{"formula": "a-InGaZnO4 (cooling rate 270 K/ps)", "case": "Ga atom (bonded to 5 O; to 4 O without the defect; 3.84 Å from the defect) at an O vacancy holding one H (charge -1; as H on metal; the missing O was bonded to 1 In and 2 Ga; nearest metals Ga at 1.7 Å, Ga at 1.8 Å, In at 2.5 Å, Ga at 3.4 Å and Zn at 3.4 Å)", "xc": "LAK on r2SCAN geometries", "remark": "such values missed their lab check; a learned potential made the glass; metals trap two of the electrons, and in HSE06 such forms are almost never as stable as charge +1; includes a lasting rearrangement of the glass", "⁷¹Ga quadrupolar coupling constant C_Q [MHz]": -22.0}